Calculated properties

orthorhombic Ge4Tb2Ti3 [Pnma, #62]
functional: r²SCAN
E_f: -0.89 eV per atom

tetragonal Al2BLaTc2 [P4/mmm, #123]
functional: r²SCAN
E_f: -0.50 eV per atom

orthorhombic Na2Rb2Te4Zr [C222, #21]
functional: r²SCAN+rVV10
E_f: -1.12 eV per atom

tetragonal Au12La [I4/mmm, #139]
functional: r²SCAN
E_f: -0.24 eV per atom

tetragonal Mn4Nb5W [P4/mmm, #123]
functional: r²SCAN
E_f: 0.05 eV per atom

tetragonal Ag2I4Mn [P-42m, #111]
functional: r²SCAN+U+rVV10
E_f: -0.46 eV per atom

Sc2Mo4In3C3 [C2/c]
functional: r²SCAN
E_f: -0.35 eV per atom

monoclinic Cu2NiY2 [C2/m, #12]
functional: r²SCAN
E_f: -0.28 eV per atom

triclinic Li10P4S16Zn [P1, #1]
functional: r²SCAN
E_f: -1.01 eV per atom

monoclinic Br3IPt [Cc, #9]
functional: r²SCAN+rVV10
E_f: -0.26 eV per atom

monoclinic S8Ti5 [Cm, #8]
functional: r²SCAN+rVV10
E_f: -1.59 eV per atom

Rh5IrPd2 [I4/mmm]
functional: r²SCAN
E_f: 0.03 eV per atom

ZrAt2Cl [Cmcm]
functional: r²SCAN+rVV10
E_f: -1.25 eV per atom

Y2ZrRu [Imm2]
functional: r²SCAN
E_f: -0.24 eV per atom

monoclinic FH2O2Y [P21/m, #11]
functional: r²SCAN
E_f: -2.65 eV per atom

monoclinic C20H32O6 [C2, #5]
functional: r²SCAN+rVV10
E_f: -0.27 eV per atom